Simulation summary

| Crystal | System | Functional | Remark | Result |
|---|---|---|---|---|
| thermal (plasma-free) ALD of Mo on Mo(110), Mo(C₆H₆)(CO)₃ + (CH₃)₂NNH₂ chemistry | doses: 10 Pa for 2 s then 100 Pa for 10 s, with 5 s purges | a mean-field microkinetic model on RPBE//rev-vdW-DF2 (worse than guessing on published processes) | this model missed its lab check; the model has no sink for the precursor's carbon, so any that stays limits growth; unlimited, CVD-like growth from an endless supply of gas, with solid C favoured; the precursor alone deposits more if its residues can form a compound | net Mo loading per cycle at T = 400 °C 0.45 atoms/nm² |
| thermal atomic layer deposition of MoSi₂ on the Si-terminated (101̄1) surface of hexagonal MoSi₂ using MoO₂Cl₂ followed by SiH₃CH₃ | doses: 10 Pa for 2 s then 100 Pa for 10 s, with 5 s purges | a mean-field microkinetic model on r2SCAN+rVV10//rev-vdW-DF2 (worse than guessing on published processes) | this model missed its lab check; some by-products' volatility is assumed; saturation is unsure, as dense layers rebuild the surface; no growth of MoSi2, with solid SiO2 favoured; that may be false, as this functional puts deposition too far uphill | net Mo loading per cycle at T = 100 °C 0.00 atoms/nm²; net Si loading per cycle at T = 100 °C 0.00 atoms/nm²; net Mo loading per cycle at T = 200 °C 0.00 atoms/nm²; net Si loading per cycle at T = 200 °C 0.00 atoms/nm² |